When ordered GeS0.25Se0.5Te0.25 (Pmm2) is calculated with MACE-MPA-0 (machine-learned potential), the volume is 24.2 Å³/atom.
We ran PET-OMat-S (machine-learned potential) on strontium selenide (Fm-3m) (+2.4% shear strain between [001] and [110]) and found that its energy relative to the unstrained cell is 1.190 meV/atom and its shear stress is 0.503 GPa.